First-principles data

optB88-vdW predicts that a neutral H interstitial in Rb2O (space group R-3m) (24-atom cell) (remark: doubtful: the moment doesn't fit the electron count, so bands are partly filled on this k-mesh) has a total spin moment m_s of the cell of 0.558 μ_B and a highest spin magnetic moment among all atomic sites of 0.006 μ_B.
HSE06+D3(BJ) gives a tungsten dopant on a molybdenum site in Mo2S8VZr (space group Imm2, No. 44) (1 in 4) a total spin moment m_s of the cell of 2.2 μ_B and a highest spin magnetic moment among all atomic sites of 1.101 μ_B.